When Ti₂VC in P6₃/mmc is calculated with r2SCAN+rVV10, the formation energy is -0.40 eV/atom.
We ran HSE on La3Ni2Si3 in Cmcm (remark: doubtful: it includes the strain energy of another functional's geometry) and found that its formation energy is -0.77 eV/atom.
We ran HSE on La2Pd4Ge3Si in P-4m2 and found that its density of states within about 0.4 eV of the Fermi level is 0.423 states/eV per atom.
We ran PET-OMat-S (machine-learned potential) on Ca₄Zn₃In in I4/mmm and found that its lowest optical phonon at the zone centre (negative if imaginary) is 56.36 cm⁻¹.
We ran HSE on TiNb2Si2 in P4/mbm and found that its computed band gap is 0.00 eV.
We ran r²SCAN on neutral Vac_Zn (site 2 of 2) in CuZn₂GaSe₄ in R3m (32-atom supercell) (remark: doubtful: the average over energy may be far from the value at the Fermi level itself, and can even change the other way) and found that its density of states within about 0.4 eV of the Fermi level is 0.147 states/eV per atom.
We ran MACE-MPA-0 (machine-learned potential) on Cl_O (next to 3 Cd and 1 Zn) in ordered Cd₀.₅Zn₀.₅O in R3m (substitution level 1/16) and found that its substitution energy is 1.21 eV.
We ran LDA on neutral Hᵢ in Ni₅InTe in P4/mmm (supercell size: 28 atoms, reference: pure elements) (remark: doubtful: it includes the strain energy of another functional's geometry) and found that its formation energy is -0.43 eV.
When Y₃GaSe₆ in Cmc2₁ is calculated with HSE, the formation energy is -1.79 eV/atom.
When I_S (8-fold site) in CeS₂ in P4/nmm (substitution level 1/16) is calculated with optB86b-vdW, the density of states within about 0.4 eV of the Fermi level is 2.978 states/eV per atom, the spin polarisation near the Fermi level is 28.22 % and the largest spin moment on one atom is 0.391 μB.
When YAu₂Al₃ in P6/mmm is calculated with r²SCAN, the lattice constant a is 5.497 Å and the lattice constant c is 4.256 Å.
When Mg₃Zn₄CdS₂Se₂Te₄ in P1 is calculated with MACE-MPA-0+D3(BJ) (machine-learned potential), the formation energy is -0.73 eV/atom.